We ran r²SCAN on PtRhMo (I4mm) and found that its N(E) within ~0.2 eV of E_F is 0.765 states/eV per atom, its average Fermi velocity is 5.115 10⁵ m/s, its Drude plasma energy ħω_p averaged over directions is 6.868 eV, its basal-plane Drude plasma energy ħω_p is 7.823 eV, its product of resistivity and electron mean free path, averaged over directions is 6.715 10⁻¹⁶ Ω m² and its basal-plane ρλ is 5.171 10⁻¹⁶ Ω m².
When InZnSrGe₂ (Imm2) is calculated with HISS, the N(E) within ~0.2 eV of E_F is 0.224 states/eV per atom.
We ran HSE on CoYC₂ (Amm2) and found that its N(E) within ~0.2 eV of E_F is 0.172 states/eV per atom and its average Fermi velocity is 3.237 10⁵ m/s.
We ran TM on ZnTi₂N (P6₃/mmc) (biaxially strained by +1% in the (0001) plane) and found that its N(E) within ~0.2 eV of E_F is 0.495 states/eV per atom, its E(ε) − E(0) is 2.386 meV atom⁻¹ and its avg. in-plane stress (+ = tension) is 3.400 GPa.
When CuPt₅ (P4/mmm) is calculated with MS-PBEl, the N(E) within ~0.2 eV of E_F is 1.425 states/eV per atom.
We ran optB86b-vdW on BaZnIn3 (I-4m2) and found that its N(E) within ~0.2 eV of E_F is 0.363 states/eV per atom.
We ran OFR2 on ZrHf₃N₄ (Pmm2) (lattice fixed to that of Hf₃TiN₄) and found that its N(E) within ~0.2 eV of E_F is 0.257 states/eV per atom.
We ran r2SCAN+rVV10 on CuTi₃B₄ (Pmmm) and found that its N(E) within ~0.2 eV of E_F is 0.342 states/eV per atom.
When AuAs (Cmcm) (lattice fixed to that of AuSb) is calculated with BEEF-vdW, the N(E) within ~0.2 eV of E_F is 0.546 states/eV per atom and the average Fermi velocity is 5.074 10⁵ m/s.
We ran HSE on ZrTi₄ (I4/m) and found that its N(E) within ~0.2 eV of E_F is 0.851 states/eV per atom, its G_VRH is 51.06 GPa, its Young's modulus (Voigt–Reuss–Hill average) is 132.6 GPa, its elastic modulus C11 is 172.3 GPa, its elastic modulus C12 is 65.98 GPa and its elastic modulus C13 is 90.14 GPa.
We ran r2SCAN+D3(BJ)-ATM on Mo₃Ta (Immm) (+3% shear, axes [010] and [001]) and found that its N(E) within ~0.2 eV of E_F is 0.441 states/eV per atom, its average Fermi velocity is 7.591 10⁵ m/s, its E(ε) − E(0) is 6.922 meV atom⁻¹ and its shear stress is 4.650 GPa.
We ran r²SCAN on TiIrRuSn (I-4m2) and found that its N(E) within ~0.2 eV of E_F is 0.297 states/eV per atom and its average Fermi velocity is 6.123 10⁵ m/s.
When Sc2CoIn (P4/mmm) (-0.5% biaxial strain in the (100) plane) is calculated with r²SCAN, the N(E) within ~0.2 eV of E_F is 0.424 states/eV per atom, the average Fermi velocity is 4.701 10⁵ m/s, the DOS spin polarization near E_F is -1.81 %, the highest spin moment of any atom is 1.547 Bohr magnetons, the E(ε) − E(0) is 0.470 meV atom⁻¹ and the avg. in-plane stress (+ = tension) is -0.840 GPa.
When TaTi₃CN₃ (P4/mmm) is calculated with r²SCAN, the N(E) within ~0.2 eV of E_F is 0.380 states/eV per atom.
We ran HSE on Ru₂MoW₃ (Cmmm) and found that its N(E) within ~0.2 eV of E_F is 0.581 states/eV per atom.
We ran optB86b-vdW on PdNb₂ (I4/mcm) (biaxially strained by -2.4% in the (001) plane) and found that its N(E) within ~0.2 eV of E_F is 1.149 states/eV per atom, its E(ε) − E(0) is 24.20 meV atom⁻¹ and its avg. in-plane stress (+ = tension) is -9.325 GPa.
When MnP-type NiGe (ε_[010] = +3%, uniaxial) is calculated with r2SCAN+rVV10, the N(E) within ~0.2 eV of E_F is 0.293 states/eV per atom and the σ_uniaxial (tensile > 0) is 3.747 GPa.
We ran rev-vdW-DF2 on Ta₂Hf (P6̄m2) and found that its N(E) within ~0.2 eV of E_F is 1.132 states/eV per atom and its average Fermi velocity is 3.586 10⁵ m/s.
We ran HSE on Ru₂NbTi (P4/mmm) (+3.6% shear, axes [100] and [001]) and found that its N(E) within ~0.2 eV of E_F is 0.537 states/eV per atom, its average Fermi velocity is 4.802 10⁵ m/s, its E(ε) − E(0) is 6.134 meV atom⁻¹ and its shear stress is 3.659 GPa.
When Pd2In3 (P-3m1) is calculated with r2SCAN+SOC, the N(E) within ~0.2 eV of E_F is 0.281 states/eV per atom.
When SnCuBaGe₂ (I4mm) is calculated with GGA-PBEsol, the N(E) within ~0.2 eV of E_F is 0.272 states/eV per atom, the Drude plasma energy ħω_p averaged over directions is 5.142 eV, the basal-plane Drude plasma energy ħω_p is 6.023 eV, the c-axis Drude plasma frequency is 2.605 eV, the product of resistivity and electron mean free path, averaged over directions is 17.91 10⁻¹⁶ Ω m² and the basal-plane ρλ is 13.37 10⁻¹⁶ Ω m².
When AlPtMoW (F4̄3m) is calculated with HISS, the N(E) within ~0.2 eV of E_F is 0.528 states/eV per atom, the average Fermi velocity is 4.798 10⁵ m/s, the G_VRH is 86.97 GPa, the Young's modulus (Voigt–Reuss–Hill average) is 234.4 GPa, the elastic modulus C11 is 317.0 GPa and the elastic modulus C12 is 226.7 GPa.
When Sn₅Sr (P6/mmm) (lattice fixed to that of SrIn₅) is calculated with GGA-PBEsol, the N(E) within ~0.2 eV of E_F is 0.451 states/eV per atom.
When AlCuZr₂ (I4/mmm) is calculated with rev-vdW-DF2, the N(E) within ~0.2 eV of E_F is 0.705 states/eV per atom and the average Fermi velocity is 3.525 10⁵ m/s.